Formula, Case, Functional, S at carrier concentration 1e+18 cm⁻³ and T = 600 K [μV K⁻¹], S at carrier concentration 1e+19 cm⁻³ and T = 600 K [μV K⁻¹], S at carrier concentration 1e+20 cm⁻³ and T = 600 K [μV K⁻¹], S at carrier concentration 1e+21 cm⁻³ and T = 600 K [μV K⁻¹]
lucabindiite (KAs4O6Cl), n-type conduction, HSE06+SOC, -678, -480, -288, -126